P-4m2 AlGaAs2(100) [zincblende (110)] grown on F-43m CuBr(110) by r²SCAN+rVV10 (remark: not checked against measurements) => VBO (AlGaAs2 − CuBr) -0.04 eV, CBO (AlGaAs2 − CuBr) 0.46 eV
film of NiAs2 on ZnO(000-1) by r²SCAN with HSE06 band edges (remark: this method failed its lab check) => Schottky barrier Φn 0.27 eV, Schottky barrier Φp 2.23 eV
Pb(001) on a RuB2(210) (ruthenium diboride structure) substrate by r²SCAN+rVV10 => work of separation W_sep 1.66 J/m2, work of adhesion (capped at twice the metal surface energy) 0.93 J/m2, contact angle θ 0 deg, interface spacing 1.56 Å
In0.4375Ga0.5625As0.5625Sb0.4375/In0.0625Al0.9375Sb on GaSb(001) by HSE06 with spin–orbit coupling => CBO (In0.0625Al0.9375Sb − In0.4375Ga0.5625As0.5625Sb0.4375) 1.024 eV, VBO (In0.4375Ga0.5625As0.5625Sb0.4375 − In0.0625Al0.9375Sb) 0.131 eV, calculated band gap of In0.4375Ga0.5625As0.5625Sb0.4375 0.247 eV, calculated band gap of In0.0625Al0.9375Sb 1.402 eV
TiSi2 on AlAs(110) by r2SCAN => specific interfacial energy 1.44 J/m2
P4/nmm LaOBr(001)/Fm-3m TiC(100) interface by r²SCAN+rVV10 (remark: an idealized interface; this method failed its lab check) => ion-relaxed inverse interfacial capacitance Ci⁻¹ 6.4 m²/F, ΔEOT in the static (relaxed-ion) limit 2.2 Å
P63/mmc K3P(10-10) grown on Fm-3m CaF2(111) by r²SCAN+rVV10 with HSE06 band edges => VBO (K3P − CaF2) 6.99 eV, CBO (K3P − CaF2) -1.63 eV
NiSi2(111)/Si(111) interface (type B) with Pd substituted for Ni, 1.95×10¹⁴ cm⁻² by HSE06 (remark: another sort of site lies lower; an idealized interface; the same calculation in r2SCAN failed its lab check) => energy of segregation to the interface from within NiSi2 -0.24 eV, ΔφBn, doped minus clean interface -0.04 eV
InxGa1−xAs (x = 0.5625)/GaAs1−xSbx (x = 0.5), (001) orientation, at the in-plane lattice constant of In0.6875Al0.3125As by HSE06 with spin–orbit coupling => CBO (GaAs0.5Sb0.5 − In0.5625Ga0.4375As) 0.454 eV, VBO (In0.5625Ga0.4375As − GaAs0.5Sb0.5) -0.339 eV, calculated band gap of In0.5625Ga0.4375As 0.489 eV, calculated band gap of GaAs0.5Sb0.5 0.605 eV
Zn0.1875Cd0.8125Se0.75Te0.25/HgxMg1−xSe (x = 0.25), (110) orientation, at the in-plane lattice constant of ZnTe by HSE06 with spin–orbit coupling => CBO (Hg0.25Mg0.75Se − Zn0.1875Cd0.8125Se0.75Te0.25) 0.133 eV, VBO (Zn0.1875Cd0.8125Se0.75Te0.25 − Hg0.25Mg0.75Se) 0.647 eV, calculated band gap of Zn0.1875Cd0.8125Se0.75Te0.25 1.263 eV, calculated band gap of Hg0.25Mg0.75Se 2.043 eV
Cu(111) on a KBr(001) (rock salt structure) substrate by r²SCAN+rVV10 (remark: this method failed a lab check: a work of adhesion's change between two substrates) => work of separation W_sep 0.44 J/m2, work of adhesion (capped at twice the metal surface energy) 0.44 J/m2, contact angle θ 140 deg
a-SiO2/largely crystalline HfO2 with a dipole layer of mixed oxide, 50% Ca plus 50% Mg by r2SCAN (remark: a learned potential made the glass) => threshold-voltage change (ΔVTH) -0.598 V, thickness added by the inserted layer 1.761 Å, E_form per cation w.r.t. crystalline oxide -0.307 eV
BaHfxGe1−xO3 (x = 0.75)/BaSnO3, (001) orientation, at the in-plane lattice constant of NdScO3 by a dielectric-dependent hybrid with spin–orbit coupling => VBO (BaHf0.75Ge0.25O3 − BaSnO3) 0.212 eV, calculated band gap of BaHf0.75Ge0.25O3 6.030 eV, calculated band gap of BaSnO3 3.632 eV
Sb deposited on a-SiO2 by r²SCAN with HSE06 band edges (remark: a learned potential made the glass; doubtful) => Schottky barrier Φp 5.141 eV
Cmcm ZrGe2(010)/Pnma Sb2Se3(100) interface by r²SCAN+rVV10 => shortest distance across the interface 2.66 Å, interface dipole Δ -1.16 eV
Fm-3m YSb(100)/P63/mmc V2AlC(10-10) interface by r²SCAN+rVV10 => work of separation W_sep 1.25 J/m2, shortest distance across the interface 2.58 Å, Φ(YSb) − Φ(V2AlC) -0.28 eV